Relaxed structures from a DFT study of C on Si's site near the interface of nitrided SiO2 on the polar faces of 4H-SiC

They can include metastable forms and reference structures, such as a clean host or a free molecule. Learned potentials proposed many of the starting structures, and made any amorphous part.

A periodic cell (C84H3N13O62Si121, charge -2), relaxed in r2SCAN:
283
Lattice="11.0972 0 0 -0.4268 11.089 0 -0.4669 -0.38 26.8402" pbc="T T T"
C 8.002 0.742 0.605
C 3.336 7.355 0.725
C 2.046 2.124 0.75
C 10.141 2.997 0.797
C 1.211 5.144 0.857
C 6.359 6.732 0.897
C 0.281 8.175 0.876
N 8.438 8.904 0.937
N 5.423 9.675 0.923
N 11.006 -0.011 0.956
N 5.029 1.467 0.96
N 7.152 3.654 0.97
N 4.159 4.337 0.969
N 9.273 5.923 0.977
N 2.486 10.353 0.989
Si 5.867 4.919 1.189
Si 9.753 1.2 1.35
Si 7.136 10.068 1.311
Si 1.602 0.4 1.409
Si 6.709 1.99 1.376
Si 3.775 2.674 1.388
Si 0.772 3.423 1.424
Si 8.797 4.237 1.411
Si 2.953 5.584 1.412
Si -0.12 6.457 1.377
Si 8.075 7.184 1.376
Si 5.048 7.952 1.354
Si 1.971 8.634 1.354
Si 10.133 9.367 1.36
Si 4.161 10.849 1.406
C 5.862 4.886 3.247
C 7.143 10.105 3.239
C 1.596 0.454 3.297
C 9.692 1.214 3.252
C 6.727 1.931 3.27
C 3.723 2.662 3.287
C 0.754 3.409 3.299
C 8.851 4.172 3.292
C 2.892 5.638 3.296
C -0.104 6.373 3.299
C 8.004 7.144 3.287
C 5.006 7.874 3.268
C 2.051 8.586 3.283
C 10.119 9.354 3.297
C 4.161 10.818 3.3
Si 6.292 0.218 3.902
Si 3.304 0.946 3.917
Si 0.312 1.681 3.898
Si 8.42 2.443 3.891
Si 5.444 3.186 3.881
Si 2.466 3.908 3.908
Si 10.561 4.661 3.901
Si 7.546 5.405 3.876
Si 4.613 6.123 3.875
Si 1.604 6.87 3.896
Si 9.709 7.62 3.903
Si 6.72 8.365 3.879
Si 3.733 9.086 3.911
Si 0.739 9.803 3.896
Si 8.846 10.566 3.891
C 6.286 0.202 5.814
C 3.3 0.936 5.818
C 0.308 1.672 5.8
C 8.421 2.42 5.798
C 5.44 3.154 5.798
C 2.454 3.896 5.807
C 10.558 4.634 5.804
C 7.564 5.386 5.794
C 4.59 6.122 5.795
C 1.599 6.853 5.81
C 9.7 7.598 5.811
C 6.711 8.344 5.8
C 3.728 9.073 5.823
C 0.741 9.799 5.806
C 8.838 10.553 5.802
Si 1.59 0.431 6.406
Si 9.694 1.178 6.403
Si 6.714 1.926 6.416
Si 3.738 2.664 6.409
Si 0.741 3.401 6.404
Si 8.84 4.153 6.394
Si 5.862 4.884 6.405
Si 2.887 5.626 6.405
Si -0.117 6.365 6.404
Si 7.991 7.104 6.41
Si 5.007 7.839 6.418
Si 2.02 8.572 6.428
Si 10.125 9.318 6.413
Si 7.135 10.059 6.421
Si 4.152 10.792 6.43
C 1.587 0.416 8.297
C 9.694 1.159 8.293
C 6.712 1.914 8.321
C 3.737 2.654 8.303
C 0.74 3.388 8.302
C 8.832 4.14 8.286
C 5.855 4.87 8.317
C 2.884 5.612 8.303
C -0.127 6.356 8.299
C 7.987 7.089 8.323
C 4.999 7.822 8.326
C 2.011 8.558 8.34
C 10.123 9.309 8.322
C 7.13 10.042 8.326
C 4.145 10.778 8.336
Si -0.115 -0.058 8.937
Si 7.99 0.677 8.938
Si 5.002 1.416 8.943
Si 2.038 2.128 8.889
Si 10.096 2.89 8.87
Si 7.136 3.642 8.934
Si 4.15 4.375 8.943
Si 1.169 5.143 8.89
Si 9.273 5.85 8.931
Si 6.277 6.59 8.945
Si 8.417 8.815 8.94
Si 3.294 7.325 8.958
Si 0.296 8.067 8.951
Si 5.423 9.537 8.952
Si 2.432 10.282 8.957
C 10.085 2.872 10.73
C 7.989 0.667 10.844
C 4.994 1.401 10.848
C 2.043 2.104 10.759
C 7.139 3.632 10.843
C 1.166 5.14 10.762
C 9.271 5.832 10.846
C 8.416 8.809 10.843
C -0.112 -0.062 10.853
C 4.147 4.362 10.864
C 6.274 6.576 10.854
C 3.28 7.305 10.878
C 0.28 8.051 10.87
C 5.414 9.513 10.862
C 2.421 10.264 10.877
Si 0.731 3.369 11.158
Si 9.707 1.178 11.443
Si 6.702 1.905 11.444
Si 8.864 4.095 11.447
Si 7.988 7.077 11.439
Si 1.586 0.426 11.502
Si 3.703 2.632 11.461
Si 5.861 4.852 11.482
Si 2.846 5.572 11.49
Si -0.123 6.308 11.486
Si 4.985 7.779 11.505
Si 1.983 8.53 11.491
Si 10.119 9.31 11.476
Si 7.122 10.027 11.453
Si 4.139 10.755 11.462
C 0.728 3.351 12.886
C 6.684 1.897 13.319
C 7.99 7.074 13.308
C 7.113 10.023 13.342
C 9.722 1.192 13.354
C 3.68 2.627 13.376
C 8.894 4.066 13.384
C 5.892 4.842 13.408
C 2.82 5.522 13.433
C -0.135 6.274 13.446
C 4.962 7.736 13.445
C 1.962 8.51 13.384
C 10.11 9.328 13.393
C 4.133 10.726 13.355
C 1.582 0.434 13.504
Si 6.257 0.166 13.93
Si 0.355 1.86 13.909
Si 2.209 3.756 13.896
Si -0.379 4.405 13.912
Si 7.645 5.347 13.926
Si 3.677 9.001 13.947
Si 8.807 10.566 13.944
Si 3.323 0.899 13.996
Si 8.4 2.369 13.954
Si 5.415 3.128 13.988
Si 9.668 7.599 13.956
Si 6.696 8.281 13.98
Si 4.54 5.965 14.08
Si 1.561 6.754 14.068
Si 0.707 9.762 14.084
C 0.738 3.322 15.208
O 7.901 5.476 15.545
H 6.719 8.285 15.463
O 3.619 0.947 15.624
O 8.372 2.168 15.602
O 3.467 8.96 15.576
O 8.569 10.723 15.588
N 6.302 0.373 15.677
N 5.364 3.057 15.749
O 4.515 5.624 15.723
N 9.478 7.789 15.67
N 1.616 6.807 15.843
N 0.711 9.436 15.844
Si 7.916 0.713 16.201
Si 5.052 1.414 16.267
H 0.727 3.294 16.298
Si 2.111 8.441 16.302
Si 8.95 6.336 16.422
O 10.318 5.44 16.649
Si 4.992 4.423 16.74
Si 10.45 8.764 16.714
Si 0.582 6.237 17.121
O 6.148 5.057 17.683
O 0.001 7.644 17.717
O 7.899 0.733 17.788
O 8.197 6.771 17.757
O 2.554 8.391 17.835
O 4.9 1.403 17.878
O 3.93 3.829 17.868
O 9.707 9.623 17.87
O 1.152 5.56 18.494
Si 6.906 6.193 18.536
Si 3.977 2.446 18.734
O 0.225 0.564 18.839
O 5.924 7.452 18.798
O 2.477 1.866 18.904
Si 7.558 0.211 19.27
O 6.001 10.133 19.3
Si 9.958 10.389 19.269
Si 2.412 8.747 19.392
O 2.019 10.32 19.448
Si 1.671 0.656 19.575
O 7.568 5.488 19.816
Si 5.491 8.654 19.799
O 8.513 10.727 19.854
Si 0.759 6.161 19.98
O 3.894 8.636 20.015
O 7.278 1.54 20.138
O 1.361 7.695 20.068
O 4.614 2.513 20.2
O 10.242 5.867 20.244
O -0.407 9.755 20.604
Si 8.828 5.215 20.796
O 8.87 3.584 21
O 1.343 0.849 21.161
O 1.578 5.392 21.155
O 6.17 8.284 21.196
Si 7.816 2.41 21.411
Si 5.045 2.238 21.728
Si 0.196 10.639 21.86
O 6.433 3.052 21.989
O 5.326 0.702 22.196
O 8.337 5.884 22.166
O 7.83 9.824 22.372
O 8.451 1.401 22.494
O 3.799 2.66 22.632
Si 6.58 8.838 22.64
Si 1.441 5.503 22.764
O 1.307 9.905 22.762
O 10.537 -0.043 22.858
O 4.918 5.551 22.883
Si 8.956 -0.013 23.113
O -0.161 5.42 23.072
O 2.114 6.821 23.436
O 5.391 9.584 23.399
O 2.106 4.292 23.565
Si 7.695 6.242 23.591
O 6.895 7.609 23.594
Si 5.268 -0.03 23.662
C 5.421 4.946 23.801
Si 3.344 3.384 23.987
O 6.706 5.038 24.15
O 3.765 -0.215 24.164
Si 1.885 10.195 24.266
O 8.952 6.521 24.547
O 4.748 4.065 24.555
Si 10.319 5.68 24.564
O 8.588 -0.219 24.68
O 6.153 0.734 24.794
Si 1.815 7.216 25
O 1.441 0.136 25.121
O 2.746 2.409 25.108
O 1.83 8.812 25.052
O 0.004 2.15 25.22
O 8.322 2.193 25.296
O 9.873 4.315 25.263
O 0.386 6.502 25.295
Si 7.603 0.744 25.575
Si 1.454 1.629 25.738
Si 9.736 2.809 25.811
O 2.897 6.723 26.097
H 0.792 4.739 26.607
O 5.616 5.447 26.604

A periodic cell (C84H3N13O62Si121, charge -2), relaxed in r2SCAN:
283
Lattice="11.0972 0 0 -0.4268 11.089 0 -0.4669 -0.38 26.8402" pbc="T T T"
C 8.02 0.702 0.613
C 3.316 7.333 0.737
C 2.062 2.105 0.754
C 10.154 2.964 0.823
C 1.22 5.124 0.862
C 6.366 6.701 0.891
C 0.293 8.152 0.894
N 8.448 8.874 0.943
N 5.431 9.647 0.923
N 5.041 1.442 0.966
N 7.167 3.624 0.991
N 4.174 4.317 0.98
N 9.285 5.895 0.989
N 2.495 10.327 0.993
N 10.59 11.051 0.964
Si 5.883 4.886 1.211
Si 5.047 7.924 1.338
Si 7.146 10.039 1.318
Si 1.614 0.378 1.41
Si 9.764 1.17 1.363
Si 6.723 1.96 1.379
Si 3.788 2.651 1.394
Si 0.785 3.401 1.433
Si 8.812 4.207 1.424
Si 2.961 5.56 1.423
Si -0.109 6.433 1.39
Si 8.084 7.156 1.381
Si 1.977 8.613 1.378
Si 10.142 9.343 1.37
Si 4.171 10.825 1.409
C 7.151 10.079 3.245
C 1.606 0.433 3.3
C 9.701 1.189 3.264
C 6.738 1.905 3.276
C 3.734 2.64 3.293
C 0.766 3.388 3.308
C 8.862 4.149 3.304
C 5.874 4.864 3.255
C 2.9 5.615 3.306
C -0.095 6.351 3.308
C 8.012 7.12 3.291
C 5.012 7.848 3.261
C 2.057 8.567 3.299
C 10.127 9.332 3.305
C 4.171 10.794 3.303
Si 6.301 0.194 3.907
Si 3.314 0.924 3.92
Si 0.322 1.66 3.904
Si 8.43 2.419 3.899
Si 5.455 3.161 3.886
Si 2.476 3.885 3.916
Si 10.572 4.638 3.91
Si 7.558 5.383 3.885
Si 4.621 6.101 3.88
Si 1.612 6.849 3.905
Si 9.718 7.599 3.909
Si 6.726 8.341 3.879
Si 3.743 9.064 3.915
Si 0.747 9.784 3.905
Si 8.853 10.543 3.899
C 6.294 0.184 5.818
C 3.309 0.917 5.822
C 0.317 1.653 5.805
C 8.429 2.401 5.805
C 5.45 3.136 5.802
C 2.464 3.878 5.814
C 10.568 4.616 5.812
C 7.572 5.368 5.8
C 4.599 6.104 5.799
C 1.607 6.835 5.817
C 9.708 7.579 5.816
C 6.718 8.325 5.802
C 3.738 9.055 5.827
C 0.748 9.782 5.813
C 8.845 10.534 5.808
Si 1.598 0.414 6.411
Si 9.703 1.16 6.408
Si 6.722 1.908 6.42
Si 3.747 2.645 6.413
Si 0.751 3.382 6.409
Si 8.849 4.135 6.399
Si 5.87 4.866 6.41
Si 2.896 5.608 6.41
Si -0.108 6.348 6.409
Si 7.998 7.087 6.414
Si 5.016 7.821 6.423
Si 2.029 8.555 6.431
Si 10.133 9.3 6.419
Si 7.143 10.041 6.425
Si 4.161 10.774 6.434
C 1.596 0.402 8.302
C 9.702 1.144 8.297
C 6.72 1.899 8.325
C 3.746 2.639 8.307
C 0.748 3.373 8.306
C 8.84 4.126 8.29
C 5.862 4.855 8.32
C 2.892 5.597 8.306
C -0.119 6.342 8.302
C 7.994 7.076 8.326
C 5.007 7.807 8.329
C 2.019 8.544 8.343
C 10.131 9.294 8.326
C 7.136 10.027 8.329
C 4.153 10.764 8.34
Si -0.107 -0.071 8.94
Si 7.998 0.663 8.941
Si 5.01 1.402 8.947
Si 2.046 2.115 8.893
Si 10.104 2.876 8.873
Si 7.144 3.628 8.937
Si 4.158 4.361 8.946
Si 1.177 5.129 8.892
Si 9.28 5.837 8.932
Si 6.284 6.576 8.947
Si 8.424 8.802 8.943
Si 3.301 7.311 8.96
Si 0.304 8.054 8.954
Si 5.431 9.524 8.956
Si 2.44 10.268 8.96
C 10.092 2.863 10.732
C 7.996 0.657 10.847
C 2.05 2.094 10.762
C 7.145 3.622 10.845
C 1.173 5.129 10.763
C 9.278 5.823 10.845
C 8.423 8.8 10.844
C -0.104 -0.071 10.854
C 5 1.39 10.851
C 4.153 4.351 10.866
C 6.28 6.566 10.854
C 3.287 7.294 10.879
C 0.287 8.041 10.872
C 5.42 9.504 10.865
C 2.428 10.254 10.88
Si 0.738 3.359 11.16
Si 9.715 1.169 11.444
Si 6.708 1.895 11.447
Si 8.871 4.087 11.447
Si 7.994 7.068 11.437
Si 1.593 0.418 11.504
Si 3.71 2.622 11.465
Si 5.867 4.842 11.483
Si 2.852 5.562 11.491
Si -0.115 6.298 11.486
Si 4.992 7.769 11.505
Si 1.991 8.519 11.492
Si 10.125 9.303 11.476
Si 7.128 10.018 11.456
Si 4.146 10.745 11.466
C 0.735 3.344 12.888
C 6.689 1.893 13.321
C 7.996 7.068 13.304
C 7.118 10.018 13.346
C 9.728 1.187 13.353
C 3.687 2.621 13.381
C 8.901 4.063 13.381
C 5.897 4.837 13.407
C 2.825 5.516 13.434
C -0.128 6.266 13.443
C 4.969 7.729 13.442
C 1.97 8.502 13.383
C 10.116 9.325 13.39
C 4.138 10.72 13.36
C 1.59 0.429 13.505
Si 6.261 0.162 13.936
Si 0.361 1.854 13.911
Si 8.406 2.367 13.948
Si 2.215 3.75 13.898
Si -0.373 4.399 13.912
Si 7.65 5.342 13.921
Si 9.675 7.593 13.945
Si 3.685 8.993 13.946
Si 8.811 10.563 13.947
Si 3.331 0.894 14.003
Si 5.421 3.126 13.992
Si 6.703 8.275 13.98
Si 4.545 5.961 14.076
Si 1.566 6.746 14.069
Si 0.716 9.756 14.077
C 0.742 3.317 15.21
O 7.897 5.476 15.542
H 6.724 8.274 15.462
O 3.627 0.948 15.631
O 8.379 2.18 15.594
O 3.477 8.946 15.575
O 8.567 10.733 15.588
N 6.305 0.381 15.681
O 4.515 5.629 15.72
N 9.484 7.789 15.655
N 5.368 3.064 15.755
N 1.616 6.799 15.847
N 0.725 9.432 15.834
Si 7.919 0.73 16.199
Si 5.056 1.421 16.277
H 0.73 3.289 16.3
Si 2.119 8.434 16.3
Si 8.946 6.343 16.41
O 10.309 5.444 16.643
Si 4.998 4.437 16.742
Si 10.457 8.767 16.691
Si 0.569 6.242 17.12
O 6.145 5.1 17.677
O 8.193 6.799 17.738
O -0.002 7.657 17.708
O 7.891 0.79 17.783
O 2.563 8.389 17.833
O 9.712 9.642 17.826
O 4.908 1.422 17.89
O 3.95 3.85 17.884
O 1.095 5.582 18.518
Si 6.876 6.271 18.504
Si 3.982 2.462 18.746
O 5.893 7.543 18.712
O 0.237 0.584 18.792
O 2.474 1.897 18.875
Si 9.972 10.41 19.218
Si 7.572 0.259 19.268
O 5.989 10.205 19.296
Si 2.417 8.778 19.382
O 2.032 10.352 19.412
Si 1.675 0.682 19.542
O 7.481 5.652 19.847
Si 5.489 8.715 19.758
O 8.53 10.743 19.793
Si 0.68 6.24 19.974
O 3.897 8.676 20.018
O 1.363 7.737 20.067
O 7.329 1.575 20.157
O 4.575 2.507 20.232
O 10.148 6.048 20.247
O -0.4 9.773 20.553
Si 8.758 5.338 20.791
O 8.872 3.707 20.863
O 1.34 0.868 21.127
O 6.212 8.319 21.136
O 1.422 5.421 21.158
Si 7.85 2.543 21.363
Si 5.079 2.325 21.759
Si 0.174 10.664 21.817
O 6.449 3.189 21.873
O 8.214 5.845 22.213
O 7.598 10.255 22.168
O 5.366 0.805 22.26
O 8.556 1.676 22.526
Si 6.613 9.036 22.518
O 3.89 2.81 22.701
O 1.261 9.924 22.74
O 10.487 -0.015 22.773
Si 1.231 5.447 22.76
Si 8.922 0.181 23.047
O -0.366 5.468 23.077
O 5.323 9.565 23.305
O 1.802 4.102 23.413
O 2.016 6.67 23.485
O 7.348 7.99 23.45
Si 7.566 6.416 23.564
Si 5.258 -0.034 23.663
O 6.066 5.818 23.874
Si 3.185 3.503 23.956
O 3.744 -0.223 24.122
Si 1.869 10.181 24.238
C 5.543 4.663 24.317
O 4.195 4.745 24.355
O 6.159 3.665 24.548
O 8.591 -0.192 24.594
Si 10.161 5.657 24.603
O 8.701 6.319 24.685
O 6.145 0.626 24.85
Si 1.696 7.18 25.014
O 1.803 8.776 24.983
O 1.474 0.126 25.134
O 2.718 2.477 25.104
O -0.01 2.075 25.238
O 8.329 2.147 25.346
O 9.93 4.257 25.317
O 0.211 6.559 25.277
Si 7.612 0.698 25.58
Si 1.466 1.624 25.739
Si 9.742 2.756 25.84
O 2.769 6.689 26.12
H 0.791 4.723 26.612
O 5.653 5.392 26.609

A periodic cell (C84H3N13O62Si121, charge -1, net moment 1 μB), relaxed in r2SCAN:
283
Lattice="11.0972 0 0 -0.4268 11.089 0 -0.4669 -0.38 26.8402" pbc="T T T"
C 8.023 0.667 0.591
C 2.064 2.032 0.687
C 6.405 6.636 0.748
C 3.39 7.319 0.716
C 10.155 2.931 0.777
C 1.229 5.05 0.843
N 5.056 1.388 0.942
N 8.441 8.815 0.936
N 5.459 9.582 0.917
N 10.585 10.999 0.939
N 7.184 3.58 0.994
N 4.195 4.261 0.96
N 9.287 5.846 0.978
C 0.298 8.091 0.951
N 2.515 10.274 0.966
Si 5.882 4.789 1.194
Si 9.761 1.142 1.331
Si 3.786 2.588 1.347
Si 7.151 10.014 1.308
Si 1.626 0.334 1.383
Si 6.733 1.903 1.367
Si 0.798 3.327 1.393
Si 8.832 4.142 1.425
Si 2.978 5.518 1.367
Si -0.105 6.3 1.388
Si 8.116 7.11 1.425
Si 5.067 7.892 1.37
Si 2.072 8.583 1.358
Si 10.099 9.341 1.369
Si 4.193 10.778 1.382
C 9.715 1.157 3.237
C 5.895 4.869 3.194
C 7.167 10.049 3.231
C 1.617 0.396 3.273
C 6.748 1.876 3.257
C 3.741 2.607 3.253
C 0.777 3.346 3.276
C 8.876 4.113 3.295
C 2.915 5.588 3.264
C -0.079 6.319 3.287
C 8.026 7.082 3.292
C 5.049 7.809 3.259
C 2.058 8.528 3.27
C 10.151 9.285 3.279
C 4.183 10.759 3.276
Si 6.31 0.167 3.9
Si 3.325 0.895 3.902
Si 0.334 1.628 3.89
Si 8.441 2.384 3.893
Si 5.461 3.138 3.852
Si 2.485 3.855 3.889
Si 10.589 4.593 3.901
Si 7.577 5.348 3.886
Si 4.626 6.075 3.871
Si 1.632 6.809 3.893
Si 9.735 7.561 3.913
Si 6.746 8.319 3.894
Si 3.758 9.035 3.9
Si 0.765 9.76 3.898
Si 8.866 10.52 3.887
C 6.301 0.167 5.803
C 3.316 0.9 5.801
C 0.324 1.633 5.788
C 8.437 2.381 5.791
C 5.456 3.129 5.768
C 2.469 3.86 5.787
C 10.576 4.598 5.794
C 7.577 5.349 5.788
C 4.606 6.084 5.781
C 1.614 6.815 5.797
C 9.717 7.56 5.804
C 6.729 8.309 5.798
C 3.742 9.034 5.804
C 0.756 9.763 5.796
C 8.857 10.513 5.789
Si 1.606 0.399 6.407
Si 9.712 1.143 6.405
Si 6.726 1.895 6.412
Si 3.752 2.632 6.4
Si 0.759 3.364 6.402
Si 8.855 4.115 6.396
Si 5.874 4.851 6.409
Si 2.901 5.588 6.403
Si -0.1 6.328 6.408
Si 8.005 7.07 6.419
Si 5.021 7.804 6.42
Si 2.034 8.537 6.428
Si 10.141 9.284 6.42
Si 7.15 10.028 6.425
Si 4.165 10.759 6.427
C 1.597 0.396 8.291
C 9.701 1.138 8.288
C 6.717 1.895 8.312
C 3.747 2.633 8.29
C 0.749 3.367 8.292
C 8.84 4.12 8.279
C 5.861 4.849 8.31
C 2.892 5.59 8.293
C -0.119 6.337 8.291
C 7.994 7.071 8.319
C 5.006 7.803 8.319
C 2.019 8.539 8.331
C 10.131 9.29 8.318
C 7.137 10.025 8.321
C 4.153 10.758 8.327
Si -0.106 -0.073 8.942
Si 7.995 0.662 8.944
Si 5.008 1.398 8.946
Si 2.046 2.111 8.891
Si 10.104 2.872 8.873
Si 7.142 3.624 8.939
Si 4.156 4.355 8.945
Si 1.176 5.124 8.89
Si 9.279 5.833 8.934
Si 6.282 6.572 8.947
Si 8.421 8.801 8.946
Si 3.299 7.306 8.959
Si 0.302 8.05 8.954
Si 5.428 9.522 8.958
Si 2.44 10.266 8.961
C 10.084 2.87 10.728
C 7.987 0.667 10.847
C 4.993 1.398 10.849
C 2.044 2.102 10.759
C 7.138 3.629 10.843
C 1.165 5.138 10.756
C 9.269 5.831 10.839
C 6.27 6.572 10.849
C 8.412 8.812 10.842
C -0.109 -0.061 10.852
C 4.145 4.355 10.86
C 3.278 7.301 10.87
C 0.278 8.051 10.865
C 5.411 9.513 10.865
C 2.424 10.264 10.875
Si 0.731 3.368 11.163
Si 7.985 7.079 11.438
Si 1.589 0.429 11.514
Si 9.706 1.179 11.452
Si 6.698 1.905 11.461
Si 3.702 2.629 11.476
Si 8.863 4.097 11.453
Si 5.856 4.849 11.488
Si 2.844 5.57 11.49
Si -0.126 6.309 11.488
Si 4.981 7.779 11.508
Si 1.982 8.532 11.49
Si 10.115 9.315 11.48
Si 7.116 10.031 11.47
Si 4.137 10.759 11.479
C 0.72 3.364 12.889
C 6.672 1.915 13.336
C 7.979 7.091 13.299
C 9.714 1.208 13.357
C 3.674 2.638 13.393
C 8.886 4.088 13.386
C 5.878 4.855 13.407
C 2.81 5.535 13.425
C -0.146 6.291 13.439
C 4.951 7.749 13.439
C 1.954 8.528 13.373
C 10.098 9.351 13.389
C 7.097 10.043 13.362
C 4.123 10.745 13.376
C 1.582 0.451 13.516
Si 0.348 1.876 13.917
Si 2.2 3.771 13.902
Si -0.386 4.423 13.921
Si 7.627 5.367 13.922
Si 3.666 9.015 13.948
Si 6.238 0.192 13.974
Si 3.322 0.918 14.046
Si 8.393 2.392 13.957
Si 5.401 3.15 14.019
Si 9.653 7.625 13.955
Si 6.683 8.294 13.984
Si 8.791 10.588 13.963
Si 4.526 5.983 14.082
Si 1.551 6.776 14.05
Si 0.697 9.779 14.084
C 0.732 3.339 15.211
O 7.839 5.529 15.54
H 6.694 8.286 15.465
O 8.369 2.215 15.6
O 3.448 8.979 15.572
O 8.543 10.769 15.604
N 6.276 0.435 15.722
O 3.622 0.986 15.68
O 4.487 5.666 15.723
N 9.427 7.851 15.661
N 5.332 3.111 15.782
N 1.596 6.839 15.813
N 0.692 9.462 15.837
Si 7.9 0.773 16.222
H 0.722 3.313 16.301
Si 2.091 8.465 16.301
Si 5.035 1.486 16.362
Si 8.903 6.386 16.402
O 10.273 5.479 16.531
Si 10.415 8.82 16.713
Si 4.967 4.488 16.77
Si 0.524 6.268 17.043
O 6.143 5.136 17.671
O -0.046 7.666 17.678
O 7.868 0.852 17.803
O 8.212 6.782 17.779
O 2.54 8.401 17.827
O 3.933 3.942 17.945
O 9.714 9.693 17.884
O 4.936 1.569 17.994
O 1.029 5.577 18.415
Si 6.872 6.281 18.53
O 5.911 7.573 18.708
O 0.271 0.636 18.836
Si 3.995 2.602 18.891
O 2.533 1.92 18.952
Si 7.54 0.331 19.291
O 6.002 10.229 19.333
Si 9.971 10.492 19.273
Si 2.403 8.77 19.386
O 2.026 10.346 19.426
Si 1.715 0.701 19.585
O 8.957 -0.192 19.829
Si 5.493 8.728 19.768
O 7.426 5.625 19.881
Si 0.607 6.236 19.865
O 1.327 7.717 20.025
O 3.896 8.667 20.011
O 7.201 1.636 20.177
O 10.078 6.052 20.192
O 4.449 2.821 20.44
O -0.422 9.847 20.613
Si 8.717 5.362 20.827
O 1.33 5.295 20.941
O 8.797 3.728 21.014
O 6.24 8.307 21.131
O 1.411 0.885 21.171
Si 7.769 2.523 21.428
Si 0.236 10.698 21.871
Si 4.903 2.712 22.027
O 6.452 3.194 22.078
O 8.22 6.032 22.216
O 7.999 9.897 22.232
O 8.443 1.49 22.48
Si 1.181 5.276 22.534
Si 6.668 9.033 22.497
O 4.793 1.177 22.555
O 1.325 9.902 22.732
O 10.598 0.094 22.873
Si 9.007 0.077 23.047
O 1.562 3.783 23.009
O -0.373 5.476 23.005
O 5.497 9.995 22.968
O 4.103 3.617 23.095
O 2.064 6.459 23.205
O 6.947 7.907 23.611
Si 5.127 0.087 23.709
Si 7.724 6.513 23.652
Si 2.788 3.688 24.074
O 6.625 5.391 24.223
Si 1.887 9.876 24.275
O 3.39 10.499 24.317
O 8.545 -0.207 24.592
Si 10.311 5.654 24.566
O 8.992 6.602 24.639
O 1.777 8.38 24.767
O 6.074 0.693 24.898
O 2.585 2.287 24.891
Si 2.045 6.665 24.883
O 2.676 4.961 25.038
O 1.48 -0.124 25.18
O -0.079 1.935 25.22
O 9.853 4.243 25.215
O 8.26 2.173 25.327
O 0.461 6.303 25.343
C 6.085 5.331 25.415
Si 7.57 0.702 25.542
Si 1.42 1.432 25.639
Si 9.72 2.736 25.771
O 5.532 4.337 25.85
O 6.213 6.438 26.136
O 3.118 7.014 26.148
H 0.798 4.657 26.595
